Computed values

## clean Ir(111), ordered monolayer of the thiol C12H10S (R-SH → RS* + ½ H2, R = biphenyl-4-yl), 3.93 molecules per nm², 2 per cell
optB88-vdW on rev-vdW-DF2 geometries results
remark: not checked against measurements; a thicker slab probably binds a little more strongly
energy of reaction per attached molecule starting from the unfunctionalised substrate and the gas (negative if downhill): -2.43 eV

## reaction MoCp(CO)2(NO)* → MoCp(CO)2* + NO* on Mo(110) precovered with 4.6 NH per nm², 1.75 nm² cell
r²SCAN+rVV10//rev-vdW-DF2 results
remark: the same calculation in rev-vdW-DF2 missed its lab check on clean surfaces' barriers; the saddle has no imaginary mode on a rigid slab; a lower path, on which other bonds change too, may exist
apparent activation energy relative to the gas-phase reactant: -5.20 eV
E_TS(covered) − E_TS(clean), both relative to the gas phase: 1.06 eV

## amorphous In-Zn oxide (In:Zn = 2:1), In atom (with a share of the trapped electrons; neighbours O at 2.12, 2.19, 2.23 and 2.30 Å; nearest metal In at 2.84 Å; 4.78 Å from the defect) at an O vacancy holding one H (charge -1; as H on metal; the missing O was bonded to 4 In; nearest metals In at 2.0 Å, In at 2.2 Å, In at 2.3 Å, In at 2.6 Å and Zn at 3.5 Å)
r²SCAN ΔSCF results
remark: not checked against measurements; a learned potential made the glass; it may ionize in a larger cell; metals trap two of the electrons, and in HSE06 such forms are almost never as stable as charge +1; without the cell's charged background, about 0.2 eV higher per unit of positive charge
In 3d BE shift vs. mean In BE of the defect-free film: -0.30 eV

## quartz-type GeO2, Al_Ge-H_i associate, in its lowest form at each charge
HSEsol results
remark: not checked against measurements
relaxation volume in charge state 0: 4.8 Å^3
dE_f/dε for biaxial strain in the (001) plane, tension positive, q = 0: -17 meV/%
strain sensitivity of the defect formation energy under [100] uniaxial tensile stress, signed minimum over orientations (q = 0): -25 meV/%
dE_f/dε for uniaxial stress ∥ [100] (ε > 0 in tension, q = 0, max. over orientations): 15 meV/%